At the r²SCAN level, an O atom (bonded to 1 Ga and 2 Zn; 3.36 Å from the defect) at an O vacancy (charge 0; the missing O was bonded to 1 In, 1 Ga and 1 Zn; nearest metals Ga at 1.5 Å, Zn at 1.8 Å, In at 1.8 Å, In at 3.4 Å and Zn at 3.4 Å) in a-InGaZnO4 model prepared by cooling at 3 K/ps (remark: not checked against measurements; a learned potential made the glass; with the core hole its sign may differ) shows an initial-state O 1s core-level binding energy shift relative to the O average in the defect-free film of -0.45 eV and an initial-state ΔBE(O 1s) vs. the same atom without the defect of -0.19 eV.